Calculated properties

isolated slab with 8 metal-atom layers built from bulk P42/nmc ZrO2 in the (100) orientation, indexed with a = 3.6 Å, b = 3.6 Å, c = 5.2 Å, coverage of 1 HCl per 37 Å² on each surface by r2SCAN on r2SCAN+rVV10 geometries (remark: not checked against measurements; sensitive to the arrangement of H) → magnitude of the vacuum-level offset between the two faces 0.01 eV
free-standing Hf0.5Zr0.5O2 slab (parent phase: monoclinic P21/c, orientation: (010), cation layers: 6), alternating Hf and Zr planes, 1 H2O adsorbed per 27 Å² cell on each surface by r2SCAN+rVV10 (remark: not checked against measurements; sensitive to the arrangement of H) → magnitude of the vacuum-level offset between the two faces 0.23 eV, Δ(E_vac − E_VBM) relative to the bare film (bulk VBM, mean of the two faces) -1.18 eV
free-standing (010) slab of polar orthorhombic (Pca21) HfO2 with 6 cation layers, c-axis polarization, NH-for-O substitution on both sides of the slab (2 per side, cell area 26 Å²) by r2SCAN+rVV10 (remark: not checked against measurements; sensitive to the arrangement of H) → magnitude of the vacuum-level offset between the two faces 0.01 eV, Δ(E_vac − E_VBM) relative to the bare film (bulk VBM, mean of the two faces) -1.88 eV